DFT results

A N–N defect pair (Nᵢ–Nᵢ) in AlN (charge +1, spin 1/2, about C1 symmetry, nucleus: N with 1 N at 1.39 Å and 3 Al at 1.88 to 1.97 Å, 2.38 Å from the atom with the most spin) was studied in PBEsol on HSE06 geometries, where its isotropic hyperfine parameter A_iso of ¹⁴N equals 3.63 MHz, its ¹⁴N anisotropic hyperfine constant b (A∥ = a + 2b) equals 3.48 MHz, its ¹⁴N NQCC equals 4.93 MHz and its Voronoi spin population of the atom equals 0.062 electrons.